First-principles data

At the DFT-PBEsol level, the band of the antisymmetric deformation of CH3 bonded to C (mixed with the bend of CH bonded to two C and Ru; 3 modes per cell) at the reacting site before the step O-H* + O-Ru(EtCp)* → (O)2Ru* + EtCpH (earlier: Ru(EtCp)(dmpd) binds at O-H and loses dmpd as Hdmpd; dmpd = 2,4-dimethylpentadienyl) on amorphous SiO2 with 4.1 OH per nm² (1.5 nm² cell) (remark: not checked against measurements; one small patch, and a learned potential made the glass) shows an IR intensity per cell from the dynamic dipole normal to the surface of 1.1 km/mol. According to DFT-PBEsol, the band of the bend of SiH bonded to Ge and two Si (2 modes per cell) at the reacting site after the step SiH2* → SiH* + H* (bridging neighbouring atoms of two dimers in one row (Ge and Ge)) on otherwise pristine 2×1-reconstructed silicon (001) surface (2.4 nm² surface cell) (remark: not checked against measurements; the product may have lower forms) has an IR intensity per cell from the dynamic dipole normal to the surface of 0.0 km/mol.